Relaxed structures from a DFT study of interstitial O near the interface of SiO2 on Si(111)

They can include metastable forms and reference structures, such as a clean host or a free molecule. Learned potentials proposed many of the starting structures, and made any amorphous part.

A periodic cell (H6O86Si182, charge -2), relaxed in r2SCAN:
274
Lattice="11.5491 0 0 0 13.3358 0 -0.2515 0.7446 30.4363" pbc="T T T"
Si 9.219 10.416 0.463
Si 9.534 3.65 0.568
Si 7.571 0.244 0.653
Si 11.409 0.281 0.686
Si 1.974 3.386 0.741
O 10.422 9.369 0.705
Si 5.525 10.344 0.696
Si 3.766 0.371 0.783
Si 5.661 3.614 0.819
Si 0.157 6.787 0.79
Si 3.784 6.936 0.75
Si 1.895 10.274 0.756
Si 7.629 6.898 0.856
Si 7.632 2.491 1.397
Si 11.449 2.507 1.436
Si 7.448 9.201 1.366
Si 1.825 12.523 1.443
Si 1.992 5.617 1.49
Si 9.636 5.836 1.482
Si 5.653 12.523 1.509
Si 9.495 12.512 1.465
Si 5.689 5.825 1.594
Si 0.187 8.961 1.594
Si 3.748 9.142 1.562
Si 3.835 2.468 1.755
Si 7.637 2.476 3.79
Si 11.461 2.489 3.818
Si 9.584 5.807 3.838
Si 7.601 9.175 3.761
Si 1.834 12.5 3.82
Si 9.528 12.468 3.825
Si 1.883 5.759 3.855
Si 5.685 5.823 3.927
Si 11.495 9.136 3.901
Si 3.775 9.155 3.899
Si 5.675 12.502 3.865
Si 3.784 2.483 4.046
Si 9.547 1.359 4.602
Si 7.645 4.698 4.604
Si 11.489 4.692 4.641
Si 1.867 7.995 4.638
Si 9.528 8.044 4.591
Si 5.716 8.058 4.647
Si 3.751 11.388 4.643
Si 7.603 11.368 4.612
Si 11.468 11.377 4.617
Si 1.817 1.362 4.661
Si 5.739 1.367 4.675
Si 3.785 4.711 4.738
Si 1.829 1.356 7.02
Si 5.726 1.358 7.021
Si 9.552 1.364 6.97
Si 7.645 4.704 6.967
Si 11.488 4.698 6.994
Si 1.864 8.012 6.988
Si 9.541 8.038 6.967
Si 5.715 8.05 7.001
Si 3.766 11.377 7.004
Si 7.627 11.36 6.974
Si 11.47 11.372 6.976
Si 3.786 4.705 7.064
Si 9.56 3.586 7.75
Si 7.644 0.236 7.773
Si 11.455 0.241 7.79
Si 3.778 0.261 7.788
Si 1.852 3.583 7.788
Si 5.734 3.588 7.767
Si 3.793 6.931 7.789
Si 7.63 6.921 7.775
Si 11.476 6.926 7.755
Si 1.838 10.241 7.75
Si 5.702 10.27 7.775
Si 9.553 10.255 7.764
Si 1.863 3.585 10.135
Si 5.747 3.586 10.111
Si 9.568 3.589 10.101
Si -0.05 6.924 10.117
Si 3.797 6.92 10.133
Si 7.637 6.922 10.141
Si 1.842 10.23 10.106
Si 5.716 10.263 10.133
Si 9.567 10.255 10.131
Si 7.642 13.568 10.125
Si 11.461 13.571 10.147
Si 3.787 0.257 10.154
Si -0.071 2.47 10.887
Si 3.815 2.504 10.885
Si 7.664 2.453 10.883
Si 1.876 5.806 10.908
Si 5.711 5.793 10.912
Si 9.579 5.815 10.881
Si -0.076 9.127 10.94
Si 3.781 9.145 10.879
Si 7.646 9.152 10.914
Si 1.85 12.447 10.879
Si 5.718 12.475 10.931
Si 9.54 12.463 10.957
Si 7.68 2.449 13.231
Si -0.061 2.473 13.23
Si 3.832 2.531 13.233
Si 9.596 5.818 13.229
Si 3.778 9.141 13.219
Si 1.842 12.429 13.227
Si 1.892 5.805 13.271
Si 5.705 5.783 13.272
Si -0.086 9.118 13.319
Si 7.655 9.155 13.277
Si 5.718 12.475 13.297
Si 9.517 12.472 13.333
Si 1.907 1.353 13.839
Si 7.681 4.68 13.933
Si 5.713 8.03 13.944
Si 5.734 1.392 14.011
Si -0.039 4.689 14.014
Si 1.882 8.023 14.047
Si 3.781 11.343 14.02
Si 9.594 1.373 14.105
Si 9.527 7.997 14.125
Si -0.104 11.355 14.063
Si 3.787 4.715 14.175
Si 7.603 11.341 14.181
Si 1.949 1.333 16.125
Si 7.707 4.649 16.25
Si 5.706 8.031 16.262
Si 5.732 1.405 16.353
Si -0.009 4.7 16.362
Si 1.897 8.029 16.404
Si 3.752 11.332 16.368
Si 11.388 11.352 16.423
Si 9.625 1.399 16.496
Si 9.488 7.934 16.522
Si 3.787 4.723 16.621
Si 7.56 11.32 16.605
Si 3.821 13.572 17.032
Si 1.825 3.446 17.138
Si 1.778 10.266 17.097
Si 0.083 13.612 17.059
Si 5.812 3.631 17.155
Si 9.627 3.667 17.234
Si 7.459 6.781 17.159
Si -0.025 6.916 17.163
Si 7.627 13.636 17.15
Si 3.864 7.037 17.301
Si 5.567 10.143 17.274
Si 9.502 10.153 17.301
H 3.783 13.602 18.514
O 1.518 3.006 18.726
O 6.919 6.468 18.723
O 1.657 10.309 18.738
O 0.54 13.787 18.655
O 7.442 0.539 18.782
O 6.137 3.869 18.775
O 9.732 3.896 18.885
O 4.141 7.424 18.918
O 5.251 9.839 18.898
O 9.555 9.941 18.961
Si 1.188 1.644 19.536
Si 0.161 6.819 19.49
Si 6.557 5.17 19.652
H 1.19 5.836 19.905
Si 4.538 8.713 19.851
O 10.241 6.28 20.038
O 0.594 8.281 20.116
O 7.967 11.675 20.083
Si 8.027 13.283 20.143
Si 9.516 4.824 20.204
Si 1.615 9.552 20.152
O 2.531 1.121 20.27
Si 8.9 10.387 20.364
O 9.54 13.784 20.363
O 7.923 4.899 20.479
O 3.142 9.175 20.533
O 0.123 1.927 20.719
O 5.304 5.38 20.68
O 5.53 8.476 21.14
O 7.987 9.252 21.064
O 1.117 10.632 21.245
Si 10.647 0.904 21.436
O 10.046 10.751 21.426
O 7.178 13.806 21.381
O 4.759 1.487 21.522
O 10.138 4.171 21.53
Si 3.159 1.521 21.69
O -0.123 12.917 21.935
Si 6.699 9.173 22.042
Si -0.119 11.303 22.016
O 2.693 3.013 22.135
Si 5.176 5.53 22.285
Si 6.011 0.919 22.355
O 1.384 6.864 22.602
O 6.274 10.647 22.568
O 10.023 1.784 22.655
O 6.623 6.115 22.687
O 3.93 6.466 22.777
O 2.656 13.828 22.848
Si 10.419 3.354 22.876
H 0.597 7.276 22.964
O 5.104 4.125 23.087
O 5.491 13.014 23.223
O 6.619 2.026 23.35
O 0.406 3.458 23.279
Si 1.975 3.427 23.534
O 7.083 8.434 23.457
Si 2.54 6.381 23.633
O -0.026 10.865 23.557
Si 5.984 11.615 23.825
Si 7.006 6.918 24.019
Si 5.988 3.275 24.136
O 9.654 4.016 24.121
O 2.432 4.845 24.093
Si 2.267 0.746 24.408
O 8.408 6.346 24.627
O 2.346 2.335 24.666
O 0.742 13.647 24.666
O 7.196 4.076 24.823
O 4.789 11.079 24.764
O 7.272 11.863 24.78
H 9.857 13.105 24.818
O 2.277 10.919 24.923
O 2.34 7.183 25.038
Si 0.696 10.625 24.968
Si 8.623 4.781 25.07
O 5.785 6.652 25.072
O 5.015 2.788 25.328
O 0.562 9.071 25.327
O 3.297 13.278 25.358
Si 3.527 11.688 25.571
Si 11.085 13.104 25.607
Si 1.454 7.989 26.131
O 0.006 11.604 26.051
Si 7.517 12.03 26.375
O 9.098 4.689 26.612
Si 5.711 6.234 26.646
O 8.9 11.249 26.698
O 7.58 13.58 26.82
O 10.877 0.681 26.91
Si 5.038 3.193 26.896
O 5.705 4.664 26.991
O 0.313 7.234 27.015
O 7.074 6.864 27.193
O 2.49 8.633 27.196
O 6.336 11.35 27.22
O 3.742 11.451 27.156
O 4.366 6.811 27.293
O 3.576 3.236 27.543
O 5.882 2.085 27.695
O 8.435 2.477 27.804
O 10.91 3.17 27.817
O 1.516 1.723 27.919
Si 9.403 3.751 27.903
O 10.557 9.474 27.917
Si 7.298 1.366 27.954
Si -0.085 1.662 28.042
Si 3.786 8.119 28.026
O 4.932 9.25 27.959
O 7.975 9.211 28.047
Si 9.162 10.316 27.996
Si 5.017 10.862 27.98
O 9.481 7.1 28.171
Si 10.896 7.883 28.163
Si 7.953 7.617 28.283
Si 2.657 2.575 28.687
O 9.205 4.481 29.334
O 8.986 11.313 29.259
O 7.301 0.758 29.443
O 11.022 1.064 29.472
O 3.416 7.753 29.537
O 5.038 11.348 29.505
O 3.494 1.528 29.602
O 1.975 3.767 29.564
O 0.06 7.678 29.581
O 7.246 7.309 29.68
H 1.615 10.921 29.701
H 5.243 4.379 29.771

A periodic cell (H6O86Si182, charge +1, net moment 1 μB), relaxed in r2SCAN:
274
Lattice="11.5491 0 0 0 13.3358 0 -0.2515 0.7446 30.4363" pbc="T T T"
Si 7.965 0.385 0.42
Si 9.552 3.657 0.454
O 6.54 12.983 0.508
Si 11.453 0.264 0.667
Si 1.955 3.414 0.689
Si 0.055 6.914 0.718
Si 3.741 6.867 0.711
Si 5.491 10.191 0.697
Si 9.547 10.246 0.659
Si 1.808 10.257 0.717
Si 3.637 0.36 0.794
Si 5.684 3.568 0.784
Si 7.599 6.85 0.827
Si 7.708 2.531 1.377
Si 11.449 2.5 1.379
Si 9.628 5.824 1.413
Si 7.55 9.158 1.357
Si 1.889 5.669 1.458
Si 3.659 9.053 1.534
Si 11.458 9.135 1.493
Si 5.402 12.363 1.505
Si 9.602 12.448 1.473
Si 1.783 12.486 1.476
Si 5.659 5.783 1.572
Si 3.823 2.48 1.723
Si 7.605 9.142 3.749
Si 7.658 2.469 3.761
Si 11.467 2.489 3.77
Si 1.875 5.755 3.824
Si 9.585 5.787 3.784
Si 11.464 9.129 3.839
Si 1.829 12.478 3.833
Si 5.681 12.478 3.839
Si 9.547 12.476 3.82
Si 5.682 5.8 3.9
Si 3.755 9.127 3.869
Si 3.787 2.47 4.013
Si 1.817 1.358 4.642
Si 5.749 1.356 4.642
Si 9.563 1.367 4.596
Si 7.649 4.688 4.585
Si 11.488 4.685 4.621
Si 1.836 7.993 4.613
Si 5.703 8.04 4.627
Si 9.526 8.019 4.582
Si 3.755 11.364 4.635
Si 7.619 11.352 4.589
Si 11.462 11.356 4.625
Si 3.778 4.701 4.717
Si 7.644 4.696 6.947
Si 1.829 1.351 7.001
Si 5.731 1.351 6.991
Si 9.555 1.359 6.959
Si 3.78 4.696 7.043
Si 11.483 4.689 6.975
Si 1.846 8.007 6.965
Si 5.708 8.037 6.982
Si 9.539 8.02 6.957
Si 7.629 11.35 6.954
Si 3.765 11.36 6.992
Si 11.466 11.354 6.977
Si 9.556 3.582 7.75
Si 7.646 0.23 7.763
Si 11.457 0.235 7.786
Si 3.782 0.255 7.773
Si 1.847 3.578 7.785
Si 5.732 3.582 7.757
Si 3.781 6.928 7.776
Si 7.625 6.913 7.772
Si 11.472 6.915 7.759
Si 1.837 10.231 7.757
Si 9.548 10.241 7.768
Si 5.705 10.259 7.771
Si 3.782 0.254 10.142
Si 1.853 3.581 10.132
Si 5.739 3.583 10.103
Si 9.558 3.588 10.099
Si -0.06 6.919 10.12
Si 3.786 6.918 10.121
Si 7.627 6.919 10.139
Si 1.834 10.226 10.111
Si 9.555 10.248 10.134
Si 5.709 10.257 10.129
Si 7.636 13.566 10.116
Si 11.454 13.569 10.143
Si -0.082 2.47 10.894
Si 3.808 2.504 10.89
Si 7.656 2.453 10.893
Si 1.87 5.805 10.919
Si 5.699 5.793 10.918
Si 9.568 5.814 10.894
Si 3.776 9.143 10.888
Si 7.636 9.15 10.93
Si 1.845 12.448 10.885
Si 5.714 12.474 10.936
Si -0.084 9.126 10.955
Si 9.532 12.463 10.966
Si 7.674 2.448 13.242
Si -0.075 2.473 13.236
Si 3.825 2.532 13.237
Si 9.588 5.819 13.241
Si 3.773 9.14 13.228
Si 1.836 12.432 13.23
Si 1.887 5.804 13.28
Si 5.695 5.783 13.278
Si -0.095 9.118 13.333
Si 7.644 9.156 13.293
Si 5.714 12.475 13.303
Si 9.506 12.473 13.341
Si 1.898 1.359 13.851
Si 7.673 4.684 13.949
Si 5.727 1.393 14.03
Si -0.043 4.692 14.033
Si 5.707 8.03 13.974
Si 3.776 11.349 14.03
Si 9.586 1.373 14.134
Si 1.879 8.025 14.068
Si -0.112 11.362 14.079
Si 3.781 4.717 14.199
Si 9.518 8 14.151
Si 7.597 11.345 14.209
Si 1.94 1.337 16.133
Si 7.7 4.648 16.261
Si 5.703 8.028 16.293
Si 5.722 1.404 16.37
Si -0.006 4.707 16.377
Si 1.89 8.029 16.421
Si 3.744 11.336 16.374
Si 11.376 11.355 16.436
Si 9.62 1.396 16.528
Si 9.48 7.931 16.547
Si 3.784 4.724 16.648
Si 7.554 11.327 16.636
Si 3.811 13.575 17.044
Si 1.773 10.273 17.109
Si 0.094 13.612 17.094
Si 1.829 3.444 17.165
Si 5.816 3.628 17.182
Si 9.632 3.674 17.243
Si 7.457 6.772 17.201
Si -0.027 6.922 17.183
Si 7.618 13.646 17.193
Si 3.862 7.045 17.338
Si 5.559 10.15 17.294
Si 9.501 10.151 17.333
H 3.763 13.605 18.523
O 1.543 2.991 18.739
O 1.648 10.327 18.737
O 0.599 13.775 18.665
O 7.421 0.557 18.811
O 6.165 3.845 18.787
O 6.929 6.434 18.751
O 9.746 3.916 18.875
O 4.143 7.434 18.94
O 5.222 9.855 18.901
O 9.573 9.932 18.977
Si 0.148 6.845 19.517
Si 1.238 1.628 19.571
Si 6.581 5.133 19.695
H 1.174 5.858 19.926
Si 4.521 8.735 19.877
O 10.213 6.315 20.012
O 7.992 11.682 20.042
O 0.57 8.315 20.112
Si 9.546 4.834 20.211
Si 1.595 9.582 20.165
Si 8.049 13.288 20.159
O 2.594 1.118 20.285
O 9.568 13.794 20.322
Si 8.905 10.392 20.381
O 7.955 4.86 20.505
O 3.117 9.191 20.534
O 0.157 1.905 20.728
O 5.323 5.316 20.71
O 7.97 9.266 21.055
O 5.514 8.523 21.154
O 1.101 10.676 21.233
Si 10.642 0.914 21.437
O 7.241 13.774 21.433
O 10.268 4.2 21.486
O 10.037 10.755 21.452
O 4.83 1.438 21.57
Si 3.229 1.501 21.716
Si -0.129 11.317 22.044
O -0.157 12.93 21.979
O 2.776 3.005 22.134
Si 6.69 9.221 22.051
Si 5.203 5.522 22.317
Si 6.101 0.938 22.422
O 9.985 1.828 22.61
O 1.395 6.895 22.579
O 6.301 10.712 22.562
O 6.643 6.162 22.655
Si 10.482 3.368 22.843
O 3.94 6.457 22.75
O 2.7 13.813 22.864
H 0.614 7.302 22.96
O 5.152 4.16 23.194
O 6.726 2.107 23.332
O 0.465 3.324 23.269
O 5.641 13.078 23.383
Si 2.033 3.403 23.528
O 7.051 8.486 23.466
Si 2.549 6.383 23.6
O 0.002 10.855 23.571
Si 6.062 11.615 23.882
O 9.752 4.124 24.049
Si 7.031 6.958 23.993
O 2.406 4.853 24.06
Si 6.11 3.317 24.189
Si 2.328 0.75 24.429
O 8.47 6.446 24.558
O 2.463 2.34 24.671
O 0.795 13.68 24.692
O 7.319 4.16 24.828
O 4.842 11.077 24.787
H 9.905 13.105 24.822
O 2.318 10.904 24.926
O 7.364 11.724 24.853
Si 8.741 4.896 25.012
O 2.387 7.185 25.008
Si 0.736 10.615 24.978
O 5.83 6.624 25.054
O 0.594 9.059 25.335
O 5.221 2.765 25.424
O 3.339 13.265 25.383
Si 3.567 11.674 25.579
Si 11.135 13.111 25.61
Si 1.489 7.959 26.103
O 0.053 11.609 26.056
Si 7.573 12.005 26.435
O 9.323 4.895 26.529
Si 5.784 6.243 26.634
O 7.598 13.585 26.76
O 10.909 0.686 26.919
O 8.97 11.322 26.889
Si 5.205 3.202 26.983
O 0.357 7.149 26.966
O 5.853 4.687 27.054
O 7.117 6.978 27.142
O 8.488 2.646 27.234
O 2.51 8.588 27.194
O 3.777 11.422 27.167
O 4.413 6.772 27.275
O 6.39 11.353 27.302
O 3.728 3.237 27.608
Si 9.471 3.82 27.735
Si 7.528 1.49 27.783
O 1.579 1.796 27.814
O 10.95 3.182 27.841
O 10.647 9.394 27.797
O 6.04 2.12 27.855
O 4.97 9.209 27.939
Si -0.014 1.679 28.011
Si 3.821 8.078 27.993
Si 5.045 10.823 27.981
Si 10.943 7.814 28.093
Si 9.315 10.282 28.07
O 9.506 7.078 28.213
O 8.07 9.245 28.195
Si 7.988 7.635 28.294
Si 2.704 2.589 28.657
O 9.125 4.381 29.233
O 8.063 1.118 29.264
O 11.195 1.054 29.463
O 2.011 3.787 29.535
O 0.103 7.666 29.533
O 3.447 7.708 29.512
O 9.444 11.099 29.458
O 5.033 11.257 29.53
O 3.423 1.491 29.621
H 5.268 4.352 29.742
O 7.227 7.262 29.657
H 1.583 10.973 29.661

A periodic cell (H6O86Si182), relaxed in r2SCAN:
274
Lattice="11.5491 0 0 0 13.3358 0 -0.2515 0.7446 30.4363" pbc="T T T"
Si 9.24 10.41 0.45
Si 7.592 0.232 0.634
Si 9.555 3.642 0.553
Si 11.431 0.277 0.667
Si 1.997 3.377 0.729
Si 3.801 6.924 0.732
O 10.407 9.337 0.742
Si 1.908 10.265 0.735
Si 5.531 10.334 0.675
Si 3.786 0.361 0.763
Si 5.686 3.603 0.802
Si 0.175 6.775 0.77
Si 7.647 6.886 0.839
Si 7.458 9.195 1.338
Si 7.654 2.479 1.383
Si 11.47 2.5 1.424
Si 1.844 12.513 1.425
Si 2.01 5.608 1.478
Si 9.654 5.827 1.471
Si 3.757 9.129 1.548
Si 5.672 12.512 1.492
Si 9.519 12.505 1.451
Si 5.705 5.814 1.579
Si 0.205 8.948 1.58
Si 3.859 2.458 1.739
Si 7.617 9.167 3.736
Si 7.655 2.465 3.776
Si 11.48 2.482 3.804
Si 1.9 5.75 3.842
Si 9.6 5.796 3.825
Si 1.851 12.491 3.803
Si 5.693 12.492 3.849
Si 9.547 12.46 3.809
Si 5.7 5.812 3.91
Si -0.03 9.125 3.891
Si 3.793 9.144 3.885
Si 3.805 2.473 4.03
Si 9.563 1.352 4.595
Si 7.657 4.689 4.595
Si 11.502 4.685 4.635
Si 1.884 7.987 4.639
Si 5.732 8.049 4.637
Si 9.541 8.037 4.577
Si 3.765 11.379 4.632
Si 7.619 11.36 4.6
Si 11.483 11.369 4.607
Si 1.834 1.355 4.651
Si 5.754 1.358 4.67
Si 3.798 4.703 4.73
Si 1.842 1.352 7.011
Si 5.739 1.353 7.015
Si 9.562 1.358 6.962
Si -0.052 4.694 6.987
Si 7.653 4.698 6.958
Si 1.875 8.007 6.986
Si 5.726 8.043 6.992
Si 9.55 8.035 6.955
Si 3.776 11.372 6.993
Si 7.637 11.356 6.965
Si 11.48 11.369 6.967
Si 3.796 4.7 7.056
Si 9.564 3.583 7.749
Si 1.845 10.239 7.75
Si 7.652 0.233 7.774
Si 11.464 0.24 7.789
Si 3.787 0.257 7.788
Si 1.858 3.58 7.789
Si 5.74 3.584 7.769
Si 3.801 6.928 7.792
Si 7.638 6.918 7.774
Si 11.481 6.923 7.755
Si 5.709 10.265 7.773
Si 9.56 10.252 7.763
Si 1.859 3.586 10.136
Si 5.742 3.588 10.114
Si 9.562 3.591 10.101
Si -0.056 6.926 10.118
Si 3.795 6.923 10.136
Si 7.634 6.925 10.141
Si 1.838 10.236 10.107
Si 5.712 10.263 10.132
Si 9.562 10.258 10.133
Si 7.641 13.57 10.127
Si 11.459 13.575 10.148
Si 3.785 0.258 10.155
Si -0.081 2.475 10.894
Si 3.807 2.507 10.895
Si 7.656 2.457 10.894
Si 1.869 5.81 10.917
Si 5.704 5.797 10.923
Si 9.57 5.817 10.889
Si -0.082 9.133 10.948
Si 3.773 9.15 10.886
Si 7.639 9.156 10.923
Si 1.844 12.452 10.889
Si 5.714 12.477 10.94
Si 9.534 12.468 10.968
Si -0.077 2.48 13.237
Si 3.819 2.536 13.242
Si 7.668 2.456 13.242
Si 9.584 5.825 13.237
Si 3.766 9.15 13.228
Si 1.834 12.438 13.236
Si 1.879 5.811 13.281
Si 5.693 5.79 13.283
Si -0.096 9.126 13.328
Si 7.642 9.162 13.286
Si 5.71 12.48 13.308
Si 9.507 12.479 13.343
Si 1.889 1.364 13.854
Si 7.667 4.689 13.949
Si 5.718 1.399 14.027
Si -0.054 4.698 14.03
Si 5.697 8.039 13.96
Si 3.769 11.354 14.037
Si 9.576 1.381 14.123
Si 1.868 8.031 14.063
Si 9.513 8.005 14.137
Si -0.117 11.365 14.078
Si 3.77 4.722 14.191
Si 7.591 11.349 14.201
Si 1.927 1.344 16.139
Si 7.689 4.657 16.263
Si 5.687 8.041 16.277
Si 5.71 1.413 16.37
Si -0.028 4.714 16.377
Si 1.877 8.037 16.419
Si 3.735 11.343 16.385
Si 11.371 11.36 16.437
Si 9.603 1.408 16.516
Si 9.471 7.942 16.534
Si 3.767 4.731 16.639
Si 7.545 11.329 16.627
Si 3.796 13.583 17.046
Si 1.761 10.276 17.113
Si 0.063 13.621 17.077
Si 1.803 3.456 17.155
Si 5.794 3.64 17.17
Si 7.441 6.79 17.173
Si -0.045 6.927 17.18
Si 7.604 13.647 17.173
Si 9.61 3.678 17.251
Si 3.845 7.048 17.318
Si 5.549 10.154 17.291
Si 9.488 10.157 17.318
H 3.753 13.619 18.526
O 0.53 0.461 18.661
O 1.492 3.013 18.733
O 6.902 6.472 18.726
O 1.642 10.318 18.746
O 7.417 0.552 18.796
O 6.129 3.876 18.78
O 9.72 3.912 18.891
O 4.122 7.437 18.924
O 5.228 9.848 18.905
O 9.553 9.928 18.966
Si 0.145 6.832 19.512
Si 1.173 1.651 19.555
Si 6.545 5.176 19.666
H 1.178 5.846 19.908
Si 4.521 8.722 19.868
O 10.222 6.295 20.041
O 7.967 11.672 20.045
O 0.577 8.297 20.121
Si 9.506 4.835 20.22
Si 1.598 9.567 20.169
Si 8.017 13.279 20.15
O 2.523 1.129 20.268
Si 8.891 10.386 20.369
O 9.527 13.791 20.358
O 7.912 4.905 20.484
O 3.124 9.186 20.541
O 0.103 1.932 20.726
O 5.289 5.385 20.681
O 5.519 8.482 21.143
O 7.972 9.254 21.058
O 1.1 10.652 21.249
Si 10.623 0.911 21.446
O 10.03 10.76 21.429
O 7.17 13.767 21.399
O 4.76 1.471 21.51
O 10.142 4.186 21.535
Si 3.161 1.52 21.691
O -0.148 12.926 21.948
Si 6.689 9.18 22.047
Si -0.138 11.313 22.029
O 2.703 3.014 22.132
Si 5.167 5.537 22.289
Si 6.003 0.91 22.361
O 1.37 6.869 22.598
O 6.265 10.658 22.56
O 9.993 1.798 22.654
O 6.616 6.127 22.677
O 3.918 6.471 22.769
O 2.653 13.827 22.844
Si 10.42 3.36 22.881
H 0.579 7.262 22.972
O 5.102 4.131 23.089
O 5.479 13.021 23.247
O 6.619 2.032 23.333
O 0.411 3.431 23.269
Si 1.979 3.424 23.532
O 7.074 8.443 23.46
Si 2.529 6.383 23.625
O -0.042 10.864 23.565
Si 5.977 11.614 23.828
Si 7.003 6.923 24.013
Si 5.995 3.278 24.128
O 9.676 4.037 24.129
O 2.419 4.848 24.087
Si 2.269 0.746 24.406
O 8.405 6.355 24.624
O 2.358 2.334 24.665
O 0.742 13.652 24.662
O 7.208 4.076 24.808
O 4.787 11.068 24.767
O 7.272 11.851 24.777
H 9.855 13.106 24.816
O 2.271 10.912 24.918
O 2.342 7.189 25.029
Si 0.69 10.624 24.972
Si 8.627 4.791 25.065
O 5.781 6.644 25.063
O 5.033 2.789 25.328
O 0.553 9.07 25.335
O 3.294 13.272 25.357
Si 3.522 11.682 25.565
Si 11.086 13.106 25.6
Si 1.454 7.986 26.122
O 0.006 11.609 26.055
Si 7.522 12.019 26.367
O 9.091 4.691 26.613
Si 5.716 6.235 26.636
O 8.901 11.232 26.694
O 7.595 13.569 26.814
O 10.88 0.686 26.905
Si 5.064 3.197 26.891
O 5.733 4.667 26.996
O 0.32 7.217 27.006
O 7.069 6.896 27.179
O 2.487 8.626 27.196
O 6.343 11.346 27.224
O 3.739 11.442 27.153
O 4.367 6.801 27.287
O 3.602 3.241 27.544
O 5.905 2.087 27.698
O 8.461 2.464 27.815
O 10.928 3.178 27.812
Si 7.317 1.358 27.942
O 1.532 1.722 27.907
Si 9.416 3.748 27.891
O 10.572 9.461 27.912
Si -0.071 1.666 28.024
Si 3.788 8.111 28.011
O 4.934 9.242 27.964
Si 9.183 10.311 27.992
Si 5.016 10.855 27.965
Si 10.903 7.868 28.145
O 7.989 9.217 28.1
O 9.485 7.092 28.163
Si 7.96 7.615 28.277
Si 2.675 2.571 28.669
O 9.224 4.476 29.331
O 9.045 11.319 29.256
O 7.317 0.743 29.435
O 11.046 1.069 29.463
O 3.423 7.74 29.53
O 5.036 11.344 29.497
O 3.51 1.52 29.591
O 1.995 3.756 29.562
O 0.067 7.66 29.569
O 7.26 7.272 29.675
H 1.638 10.91 29.682
H 5.27 4.366 29.756
